DFT results

Q: What does DFT (PBEsol) give for the (10-10) surface of ZnTe in P6422 (9.9 Å film)?
A: The CBM depth below vacuum is 3.9 eV.
Experimentally, ZnTe (cubic, F-43m) has an electron affinity of 3.5 eV.

Q: What does HSE06 hybrid DFT give for a free-standing 2D crystal of ScSbSe<sub>2</sub>Te in R3m, no. 160 (1 monolayer) (remark: doubtful)?
A: The CBM depth below vacuum is 4.6 eV.

Q: What does DFT (PBE) give for a (010) slab of SrPb in Cmcm, no. 63 (d<sub>slab</sub> = 6.2 Å)?
A: The mean nearest-neighbour distance is 3.358 angstrom, the separation of the film's two opposite outermost atomic planes is 3.086 angstrom and the minimum interatomic distance is 3.205 angstrom.

Q: What does DFT (PBE) give for a (11-20) slab of ordered Mg<sub>0.5</sub>Zn<sub>0.5</sub>O in P3m1, no. 156 (d<sub>slab</sub> = 4.9 Å)?
A: The CBM depth below vacuum is 3.5 eV.

Q: What does r2SCAN+D3(BJ)-ATM+SOC give for a free-standing 2D crystal of HfZrSe<sub>2</sub>Te<sub>2</sub> in P2/m, no. 10 (2-layer slab)?
A: The D(E) averaged from about 0.2 eV below to about 0.2 eV above E<sub>F</sub> is 0.131 states/eV per atom.

Q: What does r2SCAN+rVV10 give for ordered SnS<sub>0.5</sub>Se<sub>0.5</sub> in Pmn2<sub>1</sub>, no. 31?
A: The a-axis length is 4.038 angstrom, the lattice parameter b is 11.38 angstrom and the lattice parameter c is 4.527 angstrom.

Q: What does DFT (PBE) give for cubic vanadium(IV) carbide?
A: The D(E) averaged from about 0.4 eV below to about 0.4 eV above E<sub>F</sub> is 0.568 states/eV per atom.

Q: What does DFT (PBEsol) give for v<sub>Al</sub>[0] (next to 3 N and 1 P) in Al<sub>3</sub>NP<sub>2</sub> in P3m1, no. 156 (supercell of 24 atoms) (remark: doubtful: the moment doesn't fit the electron count, so bands are partly filled on this k-mesh)?
A: The total spin magnetic moment of the cell is 1.726 Bohr magnetons and the highest spin magnetic moment among all atomic sites is 0.285 Bohr magnetons.